DFT results

At the r2SCAN level, K3Lu3Se4S2 (C2/m, No. 12) shows a volume of 27 Å³/atom.
According to HSE06, CdZnHg2STe3 (Amm2, No. 38) ((001) plane strained biaxially by -2.4%) has a volume of 31 Å³/atom.
At the r2SCAN level, Cs2CaMgP2 (P-4m2) (remark: without LO-TO splitting) shows a highest zone-center phonon of 298 cm-1.
According to r²SCAN+SOC, TaTiSi4 (C2/m, No. 12) has a density of states within about 0.2 eV of the Fermi level of 0.454 states/eV per atom.
According to r2SCAN, GaAl2BAs4 (Pmm2, No. 25) (at the lattice parameters of GaAl2BP4) has a mean distance to the nearest neighbour of 2.194 Å and a mean distance from the As site to its first shell of neighbours of 2.235 Å.
At the OFR2 level, LiAg3 (Pm-3m, No. 221) (remark: doubtful) shows a density of states within about 0.2 eV of the Fermi level of 0.332 states/eV per atom and a mean Fermi velocity of 9.495 10⁵ m/s.
At the HISS level, K4SiGeP4 (I222) (+1% uniaxial strain along [001]) shows a calculated band gap of 2.1 eV.
At the r2SCAN level, MnCoPtNi (Pmmm, No. 47) ((001) plane strained biaxially by +1.5%) shows a longest distance from Co to its first shell of neighbours of 2.694 Å and a strain normal to the (001) plane of -1.669 %.
At the r2SCAN level, zirconium orthogermanate (I4_1/amd, No. 141) ((001) plane strained biaxially by -1%) shows a lowest optical phonon at the zone centre (negative if imaginary) of 93.30 cm⁻¹, a mean lattice thermal conductivity at 300 K of 13.85 W/(m K), a lattice thermal conductivity across the c axis at 300 K of 13.32 W/(m K), a lattice thermal conductivity along the c axis at 300 K of 14.90 W/(m K) and a mean lattice thermal conductivity at 300 K with a single isotope of each element of 14.06 W/(m K).
At the WC level, HfAu6Ga (P4/mmm) shows a density of states within about 0.2 eV of the Fermi level of 0.411 states/eV per atom.
At the r2SCAN level, hexagonal niobium diboride shows a formation energy of -0.8 eV/atom. Measurements on NbB2 (P6/mmm) find a formation enthalpy of -59 kcal/mol (298 K).
At the PBEsol level, Lu3Sb2S (P-3m1) (on the lattice of Sc3Sb2S) shows a resistivity at 300 K of 25 μΩ cm.
According to LDA, ZrMoS3Te (P3m1, No. 156) has a density of states within about 0.2 eV of the Fermi level of 0.501 states/eV per atom.
According to HSE06, SrCuPb (I4_1md, No. 109) has a lowest optical phonon at the zone centre (negative if imaginary) of 46.58 cm⁻¹.
At the PBEsol level, scheelite-type barium tungsten oxide ((001) plane strained biaxially by -1%) shows a static dielectric constant of 9. In experiments on unstrained BaWO4 (scheelite, I41/a), the static permittivity is 8.1 (ceramic, microwave frequency).
According to LDA, TaPd2Ni (P4/mmm, No. 123) ((001) plane strained biaxially by -3.6%) has a density of states within about 0.2 eV of the Fermi level of 1.699 states/eV per atom, a mean Fermi velocity of 1.778 10⁵ m/s, a largest spin moment on one atom of 0.000 μB, an energy relative to the unstrained cell of 44.76 meV/atom and a mean in-plane stress, positive in tension of -15.13 GPa.
According to PBEsol, Ca3BN3 (P4/mmm, No. 123) (remark: without LO-TO splitting) has a highest zone-center phonon of 1695 cm-1.
At the HSE06 level, YAgSe2 (P-3m1, No. 164) shows a calculated band gap of 2.0 eV.
According to r2SCAN, Zr2NbSb (Ama2, No. 40) has a formation energy of -0.4 eV/atom.
At the SevenNet-0 (machine-learned potential) level, Ag2Ga2SSe3 (C2, No. 5) (remark: without LO-TO splitting) shows a highest zone-center phonon of 292 cm-1.
At the PBEsol level, LiBrF4 (I-4, No. 82) (remark: doubtful) shows a volume of 16 Å³/atom.
At the HSE06 level, Nb4Ru (I4/m, No. 87) shows a volume of 17 Å³/atom.
At the PET-OMAD-S (machine-learned potential) level, Ba2SH2 (P-3m1, No. 164) shows a shear modulus (Hill average) of 17.50 GPa, a Young's modulus (Hill average) of 45.14 GPa, an elastic constant C11 of 58.53 GPa, an elastic constant C12 of 21.75 GPa, an elastic constant C13 of 26.15 GPa and an elastic constant C33 of 57.21 GPa.
According to GFN1-xTB (tight binding), In2Al2P3As (R3m, No. 160) (+3% (0001) biaxial strain, out-of-plane dimension fixed) (remark: without LO-TO splitting) has a highest zone-center phonon of 365 cm-1.
At the HSE06 level, marcasite-type ruthenium dinitride (P = 3 GPa) shows a lowest optical phonon at the zone centre (negative if imaginary) of 155.9 cm⁻¹.
According to r²SCANh, GaAl2B2N5 (R3m, No. 160) has a calculated band gap of 3.7 eV.
According to PBEsol+D3(BJ), Sb2S2Se (R3m) (remark: doubtful) has a hole mass (harmonic mean over directions) of 0.130 m_e.
At the optB86b-vdW level, Ti2PtAu (P4/mmm, No. 123) shows a formation energy of -0.6 eV/atom.
According to LAK, ZrTi2Mo (P4/mmm, No. 123) has a density of states within about 0.2 eV of the Fermi level of 1.537 states/eV per atom and a mean Fermi velocity of 2.649 10⁵ m/s.
According to WC, LuScIn2 (P4/mmm, No. 123) (remark: doubtful: it includes the strain energy of another functional's geometry) has an energy of mixing from ScIn and LuIn in the P4/mmm structure of 7.021 meV/atom.
According to r2SCAN, Pb2SnSTe2 (P-3m1, No. 164) has a volume of 31 Å³/atom.
At the r2SCAN level, LuSc2S3 (P-3m1, No. 164) (remark: doubtful) shows a resistivity at 300 K of 37 μΩ cm.